Computed values

a-Co<sub>61</sub>Cr<sub>26</sub>Zr<sub>13</sub> / r2SCAN (remark: a learned potential made the glass; this method failed its lab check) / lattice thermal conductivity at 300 K 0.81 W/m-K
a-B<sub>15</sub>Co<sub>64</sub>Fe<sub>12</sub>Zr<sub>9</sub> / r2SCAN (remark: a learned potential made the glass; this method failed its lab check) / lattice thermal conductivity at 300 K 0.84 W/m-K
a-Fe<sub>69</sub>P<sub>5</sub>Si<sub>16</sub>Ta<sub>10</sub> / r2SCAN (remark: a learned potential made the glass; this method failed its lab check) / lattice thermal conductivity at 300 K 0.72 W/m-K
a-Co<sub>34</sub>Fe<sub>54</sub>Zr<sub>12</sub> / r2SCAN (remark: a learned potential made the glass; some cells are partly ordered; this method failed its lab check) / lattice thermal conductivity at 300 K 0.88 W/m-K
a-B<sub>32</sub>Co<sub>68</sub> / r2SCAN (remark: a learned potential made the glass; this method failed its lab check) / lattice thermal conductivity at 300 K 0.89 W/m-K
a-B<sub>26</sub>Co<sub>18</sub>Fe<sub>45</sub>Nb<sub>11</sub> / r2SCAN (remark: a learned potential made the glass; this method failed its lab check) / lattice thermal conductivity at 300 K 0.80 W/m-K
a-B<sub>26</sub>Fe<sub>69</sub>Ta<sub>5</sub> / r2SCAN (remark: a learned potential made the glass; this method failed its lab check) / lattice thermal conductivity at 300 K 0.82 W/m-K
a-B<sub>25</sub>Fe<sub>65</sub>Si<sub>10</sub> / r2SCAN (remark: a learned potential made the glass; this method failed its lab check) / lattice thermal conductivity at 300 K 0.85 W/m-K
a-B<sub>10</sub>Co<sub>12</sub>Fe<sub>78</sub> / r2SCAN (remark: a learned potential made the glass; this method failed its lab check) / lattice thermal conductivity at 300 K 0.95 W/m-K
amorphous Mo55B17Ni17Co11 / r2SCAN (remark: a learned potential made the glass; this method failed its lab check) / lattice thermal conductivity at 300 K 0.77 W/m-K
amorphous Co73B15Ga12 / r2SCAN (remark: a learned potential made the glass; this method failed its lab check) / lattice thermal conductivity at 300 K 0.90 W/m-K
a-B<sub>23</sub>Co<sub>77</sub> / r2SCAN (remark: a learned potential made the glass; this method failed its lab check) / lattice thermal conductivity at 300 K 0.97 W/m-K
a-B<sub>15</sub>Fe<sub>75</sub>W<sub>10</sub> / r2SCAN (remark: a learned potential made the glass; this method failed its lab check) / lattice thermal conductivity at 300 K 0.74 W/m-K
a-B<sub>5</sub>Co<sub>67</sub>P<sub>18</sub>Ti<sub>10</sub> / r2SCAN (remark: a learned potential made the glass; this method failed its lab check) / lattice thermal conductivity at 300 K 0.85 W/m-K
a-B<sub>12</sub>Fe<sub>63</sub>Nb<sub>7</sub>Si<sub>18</sub> / r2SCAN (remark: a learned potential made the glass; this method failed its lab check) / lattice thermal conductivity at 300 K 0.82 W/m-K
a-Co<sub>12</sub>Si<sub>12</sub>W<sub>68</sub>Zr<sub>8</sub> / r2SCAN (remark: a learned potential made the glass; this method failed its lab check) / lattice thermal conductivity at 300 K 0.52 W/m-K
a-B<sub>14</sub>Fe<sub>76</sub>Nb<sub>10</sub> / r2SCAN (remark: a learned potential made the glass; this method failed its lab check) / lattice thermal conductivity at 300 K 0.88 W/m-K
a-B<sub>20</sub>Co<sub>10</sub>Fe<sub>57</sub>Nb<sub>13</sub> / r2SCAN (remark: a learned potential made the glass; this method failed its lab check) / lattice thermal conductivity at 300 K 0.82 W/m-K
amorphous Fe73Si17Nb10 / r2SCAN (remark: a learned potential made the glass; this method failed its lab check) / lattice thermal conductivity at 300 K 0.83 W/m-K
amorphous Fe86Hf8C6 / r2SCAN (remark: a learned potential made the glass; this method failed its lab check) / lattice thermal conductivity at 300 K 0.73 W/m-K
a-B<sub>6</sub>Co<sub>27</sub>Fe<sub>49</sub>Ta<sub>18</sub> / r2SCAN (remark: a learned potential made the glass; this method failed its lab check) / lattice thermal conductivity at 300 K 0.66 W/m-K
a-Co<sub>13</sub>Fe<sub>67</sub>Zr<sub>20</sub> / r2SCAN (remark: a learned potential made the glass; this method failed its lab check) / lattice thermal conductivity at 300 K 0.79 W/m-K
a-B<sub>13</sub>Co<sub>87</sub> / r2SCAN (remark: a learned potential made the glass; this method failed its lab check) / lattice thermal conductivity at 300 K 0.98 W/m-K
amorphous Fe46B31Co13Ti10 / r2SCAN (remark: a learned potential made the glass; this method failed its lab check) / lattice thermal conductivity at 300 K 0.88 W/m-K